DFT results

formula	space group	case	experiment	functional	result
SnGaF5	Immm	-	-	GGA-PBEsol	theoretical minimum direct band gap 3.764 eV
platinum disulfide	R-3m, rhombohedral	pressure: 4 GPa	-	HSE06+D3	theoretical minimum direct band gap 2.035 eV
Si	C2/m	-	Si (phase not stated): smallest direct gap = 3.4 eV (4.2 K, at the Γ point)	r²SCAN	theoretical minimum direct band gap 0.707 eV
C10H10Cl4N2Pt	C2/m, monoclinic	-	-	TASK	theoretical minimum direct band gap 1.062 eV
Na4AlGaF10	C2/m	+1.8% shear strain between [100] and [010]	-	CAM-B3LYP	theoretical minimum direct band gap 11.41 eV; median photon energy hν for optical transitions 21.77 eV
C3H6NSb	C2/c, monoclinic	pressure: 2 GPa	-	HSE06+D3(BJ)	theoretical minimum direct band gap 4.235 eV
MgLa2HfO6	R3	on the lattice of MgY2HfO6	-	HSE	theoretical minimum direct band gap 6.463 eV; median photon energy hν for optical transitions 10.56 eV
sodium octafluorotantalate	C2/c, monoclinic	-	-	HSE	theoretical minimum direct band gap 7.164 eV
Ge2SSeTe2	P2, monoclinic	cell parameters taken from Sn2SSeTe2	-	B1WC	theoretical minimum direct band gap 1.230 eV; median photon energy hν for optical transitions 2.610 eV
As2BrClSr4	P-1, triclinic	pressure: 3 GPa	-	r²SCAN	theoretical minimum direct band gap 0.643 eV
C8H4N2	P21/c, monoclinic	-	-	DD-RSH-CAM	theoretical minimum direct band gap 5.945 eV
La2GeI2	R-3m	at 2 GPa	-	LDA (VWN)	theoretical minimum direct band gap 0.206 eV